Crystal & Case & Method & Remark & Ionisation energy [eV] \\
\hline
InSe (indium monoselenide) & sheet & r²SCAN & - & 6.2 \\
GaB$_{3}$N$_{2}$P$_{2}$ & sheet, in-plane uniaxial ε = +2%, ⊥ shortest lattice translation & HSE & doubtful & 5.7 \\
Sn$_{3}$S$_{4}$Se$_{2}$ & sheet, +1.5% in-plane biaxial strain & r²SCAN & - & 6.6 \\
BiSbTe3 & sheet & GGA-PBEsol & - & 5.1 \\
SnGeS$_{3}$ & sheet, +3% in-plane biaxial strain & SCAN & - & 6.1 \\
YTeCl & sheet, on the lattice of BiTeCl & r²SCAN & doubtful & 6.5 \\
ordered W$_{0.5}$Mo$_{0.5}$S$_{1.5}$Se$_{0.5}$ & sheet, in-plane uniaxial ε = +2%, ⊥ shortest lattice translation & revTPSS & doubtful & 5.9 \\
K2O & sheet & WC & - & 1.7 \\
HfS$_{2}$ (hafnium disulphide) & sheet & r²SCAN & - & 6.7 \\
ordered NaBr$_{0.5}$I$_{0.5}$ & sheet, lattice parameters set to Ag$_{2}$BrI values & GGA-PBEsol & doubtful & 5.9 \\
SnGeS4 & sheet & r²SCAN & - & 6.8 \\
ordered TiS$_{0.5}$Se$_{1.5}$ & sheet, lattice parameters set to Sn$_{2}$SSe$_{3}$ values & GGA-PBEsol & doubtful: the cells may differ in a second way, such as a distortion that only some of them made, so their differences needn't come from the stated change & 5.8 \\
Ge$_{2}$Bi$_{2}$Se$_{5}$ & sheet, -0.5% in-plane biaxial strain & TPSS & - & 5.6 \\
USbAsO$_{6}$ & sheet, +1% in-plane biaxial strain & r²SCAN & doubtful & 6.6 \\
ScAlCl$_{6}$ & sheet & SCAN & - & 8.4 \\
SnSe & sheet, +1.5% biaxial strain in its plane & LDA & - & 4.6 \\
CdBr$_{2}$ (cadmium(II) bromide) & sheet, lattice parameters set to CdCl$_{2}$ values & HSE06@PBE & - & 7.8 \\
VOCl & sheet, +2.4% biaxial strain in its plane & HSE & doubtful: this k-mesh is coarse for a metal & 7.4 \\
ordered GaTe$_{0.25}$Se$_{0.25}$S$_{0.5}$ & sheet, uniaxially strained by -0.75% along a shortest lattice vector & HSE06+D3(BJ) & doubtful & 5.9 \\
Sb$_{2}$S$_{3}$ (antimony sulfide) & sheet & r²SCAN & - & 5.7 \\
ordered PbS$_{0.5}$Se$_{0.5}$ & sheet, -0.8% in-plane biaxial strain & GGA-PBEsol & doubtful & 4.2 \\
MoSSe & sheet & GGA-PBEsol & doubtful & 6.0 \\
CdSnSeTe & sheet, +1% biaxial strain in its plane & r²SCAN & doubtful & 5.1 \\
ScGeBiTe$_{4}$ & sheet & HSEsol & doubtful & 6.2 \\